First-principles data

| Formula | Symmetry | Functional | Energy of mixing from Bi2Sb2S3Te3 and Bi2Sb2S3Se3 in the R3m structure [meV/atom] |
|---|---|---|---|
| Bi4Sb4S6TeSe5 | Pm, No. 6 | rev-vdW-DF2 | 5.399 |